Calculated properties

We ran HSE06@PBE on triclinic Al₅In₃O₁₂ (P1) and found that its calculated electronic band gap is 4.3 eV.

We ran PBEsol0 on a neutral Sn vacancy in Sn2SiGeO8 (Immm) (24-atom cell) (remark: doubtful: the moment doesn't fit the electron count, so bands are partly filled on this k-mesh) and found that its calculated largest gap near E_F is 1.474 eV, its calculated ε(lowest unoccupied) − ε(highest occupied) is 0.000 eV, its total spin magnetic moment of the cell is 2.999 μ_B and its largest local magnetic moment (spin contribution) is 0.555 μ_B.

We ran PBE+D3(BJ) on a freestanding sheet of monoclinic Mo₂ReS₅Se (Cm) (1-layer) and found that its mean nearest-neighbour distance is 2.395 Å, its height difference Δz between the highest and lowest atoms is 3.261 Å, its cell parameter a is 3.155 Å and its b-axis lattice constant is 16.71 Å.

When the w-indium nitride (101̄0) surface (slab thickness = 12.3 Å) is calculated with GGA-PBEsol, the electron affinity is 5.0 eV. In experiments on InN (P63mc), the electron affinity is 5.7 eV.

When monoclinic Al₆AsP₂Sb₃ (Cm) is calculated with GGA-PBE (remark: doubtful: it includes the strain energy of another functional's geometry), the excess enthalpy over a mechanical mixture of R3m Al₂AsSb and R3m Al₂PSb is -0.471 meV/atom.

We ran GGA-PBEsol on Sc2MnS3 (Immm) (remark: not the ground state) and found that its theoretical density is 3.973 g/cc, its mean nearest-neighbour distance is 2.537 Å, its cell parameter a is 3.611 Å, its b-axis lattice constant is 5.123 Å, its unit-cell parameter c is 10.89 Å and its average nearest-neighbor distance around Sc (CN = 6) is 2.571 Å.

We ran GGA-PBEsol on Ag2Al2SeS3 (C2) and found that its average nearest-neighbor distance around Se (CN = 4) is 2.508 Å and its average nearest-neighbor distance around S (CN = 4) is 2.389 Å.

When a neutral S vacancy (site 1 of 3) in SnGeS3Se (P3m1) (24-atom cell) is calculated with PBE+D3(BJ), the average outward displacement of the defect's nearest neighbors is 0.109 Å and the largest displacement magnitude among host-lattice atoms is 0.452 Å.

We ran GGA-PBEsol on the trigonal Si₂CGe (112̄0) surface (P3m1) (slab thickness = 10.3 Å) and found that its electron work function is 4.4 eV.

We ran GGA-PBEsol on the orthorhombic AgPAsI (110) surface (Pmm2) (slab thickness = 8.2 Å) and found that its surface energy per unit area is 0.1 J/m2.

When monoclinic Sn₃GeSi₂N₈ (Pm) is calculated with SevenNet-l3i5 (machine-learned potential), the bulk modulus K is 122 GPa.

When monoclinic GeSnO₄ (P2₁/c) is calculated with r²SCAN+D3(BJ)-ATM (remark: doubtful: it includes the strain energy of another functional's geometry), the enthalpy of formation is -1.8 eV per atom.

We ran HSE06@PBE on neutral antisite Si on the Ge sublattice (site 5 of 5) in monoclinic SiGe₅N₈ (Pm) (28 atoms per supercell) and found that its calculated largest gap near E_F is 4.108 eV and its calculated ε(lowest unoccupied) − ε(highest occupied) is 4.108 eV.

When the orthorhombic SiSn (010) surface (Imm2) (hydrogen-terminated film, 11.1 Å thick) is calculated with PET-OMat-S (machine-learned potential), the excess energy per unit surface area vs. the bulk and free H₂ molecules is 0.160 J/m2.

When Na substituting for Li in Li2O (Fm-3m) (1 in 16) is calculated with GGA-PBE, the energy of substitution is 1.6 eV.

We ran PBE+SOC on MnP-type palladium monogermanide and found that its D(E) averaged from about 0.4 eV below to about 0.4 eV above E_F is 0.293 states/eV per atom.

When a neutral B vacancy (site 2 of 2) in BN (P-6m2) (36-atom cell, N-rich) is calculated with rev-vdW-DF2, the formation energy E_f is 7.3 eV.

We ran HSE on the (10-10) surface of wurtzite HgTe (P63mc) (8.0 Å film) and found that its electron affinity is 4.0 eV. Experimentally, HgTe (F-43m) has an electron affinity of 5.5 eV.

We ran DFT-LDA on the alpha-cristobalite-like carbon dioxide (100) surface (slab thickness = 6.0 Å) and found that its VBM depth below vacuum is 8.6 eV.

When tetragonal LiMgAs (P4/nmm) is calculated with GGA-PBEsol, the cell parameter a is 3.929 Å, the unit-cell parameter c is 6.685 Å, the theoretical density is 3.417 g/cc, the mean nearest-neighbour distance is 2.609 Å and the shortest interatomic distance d_min is 2.589 Å.

When Mo substituting for W in α-tungsten trioxide (P4/nmm) (-1% biaxial strain in the (001) plane, 1/8 doping) is calculated with HSE06@PBE, the calculated largest gap near E_F is 2.099 eV and the calculated ε(lowest unoccupied) − ε(highest occupied) is 2.099 eV. As measured, undoped WO3 (P21/c) has a band gap of 2.7 eV.

We ran GGA-PBEsol on In substituting for Si in orthorhombic GeSiO₄ (Cmmm) (site fraction 1/4) and found that its cell parameter a is 6.287 Å, its b-axis lattice constant is 6.208 Å, its unit-cell parameter c is 2.857 Å, its mean dopant-site bond length (CN = 6) is 2.070 Å and its volume change per atom is 7.777 %.

When Sb substituting for S (site 1 of 4) in monoclinic Zn₃S₂Se (Cm) (with 12.5% antimony) is calculated with vdW-DF-C09 (remark: doubtful), the total spin magnetic moment of the cell is 0.305 μ_B and the largest local magnetic moment (spin contribution) is 0.136 μ_B.

We ran WC on Br substituting for Cl (next to 2 Li and 4 Na) in tetragonal Na₄Li₂MnCl₈ (I4/mmm) (site fraction 1/16) and found that its total spin magnetic moment of the cell is 10 μ_B and its largest local magnetic moment (spin contribution) is 4.369 μ_B.